Simulation summary

Crystal & Space group & Case & Functional & Remark & Result \\
\hline
ThNi2Ge2 & I4/mmm & - & PBEsol+DMFT at 600 K with a fixed double counting & - & magnetic ions' share of the states at the poorer edge of the gap by DMFT, taken as 0 if there is no gap or a wide band sets it 0.00 % \\
orthorhombic MgCoNi & Amm2 & - & PBEsol+DMFT at 600 K with a fixed double counting & - & magnetic ions' share of the states at the poorer edge of the gap by DMFT, taken as 0 if there is no gap or a wide band sets it 0.00 %; mean lasting moment of the Co atoms by DMFT 0.58 μB \\
orthorhombic Fe$_{5}$CoGa$_{2}$ & Pbam & - & PBEsol+DMFT at 600 K with a fixed double counting & - & magnetic ions' share of the states at the poorer edge of the gap by DMFT, taken as 0 if there is no gap or a wide band sets it 0.00 %; mean lasting moment of the Fe atoms by DMFT 1.85 μB \\
tetragonal K$_{2}$PdF$_{5}$ & P4/mmm & double counting: following, kelvin: 600 & PBEsol+DMFT at 600 K & - & magnetic ions' share of the states at the poorer edge of the gap by DMFT, taken as 0 if there is no gap or a wide band sets it 70 % \\
Sc6Fe2In & Immm & - & r²SCAN+DMFT at 600 K with a fixed double counting & - & magnetic ions' share of the states at the poorer edge of the gap by DMFT, taken as 0 if there is no gap or a wide band sets it 0.00 % \\
SmRu2Si2 & I4/mmm & - & PBEsol+DMFT at 600 K with a fixed double counting & 4f levels left out & magnetic ions' share of the states at the poorer edge of the gap by DMFT, taken as 0 if there is no gap or a wide band sets it 0.00 % \\
L21 Co$_{2}$CrAl & - & j: 0.3, double counting: fixed, bands: r2scan, kelvin: 600 & r²SCAN+DMFT at 600 K with J = 0.3 eV and a fixed double counting & - & magnetic ions' share of the states at the poorer edge of the gap by DMFT, taken as 0 if there is no gap or a wide band sets it 0.00 % \\
orthorhombic NiOsO$_{4}$ & Cmmm & double counting: following, bands: r2scan, kelvin: 600 & r²SCAN+DMFT at 600 K & - & magnetic ions' share of the states at the poorer edge of the gap by DMFT, taken as 0 if there is no gap or a wide band sets it 0.00 % \\